{"compound": "glassy InGaZnO4", "system": "O atom (bonded to 2 In and 1 Ga; 3.83 Å from the defect) at an O vacancy holding one H (charge -1; as H on metal; the missing O was bonded to 3 In; nearest metals In at 1.9 Å, In at 2.0 Å, In at 2.2 Å, Zn at 3.0 Å and In at 3.1 Å)", "method": "LAK on r²SCAN geometries", "remark": "such values missed their lab check; a learned potential made the glass; it may ionize in a larger cell; metals trap two of the electrons, and in HSE06 such forms are almost never as stable as charge +1", "quadrupole coupling C_Q of ¹⁷O [MHz]": 5.31}